{"formula": "RuNiPtIn", "sg": "F-43m", "xc": "DFT (PBEsol)", "calculated electronic band gap [eV]": 0.0}
{"formula": "FePt3Ni8", "sg": "P2/m", "case": "+3% biaxial strain in the (100) plane", "xc": "DFT (r2SCAN)", "density of states N(E) averaged over approximately E_F ± 0.4 eV [states/eV per atom]": 0.977, "spin polarization P close to the Fermi level [%]": -67.22, "largest atomic spin magnetic moment [Bohr magnetons]": 3.266}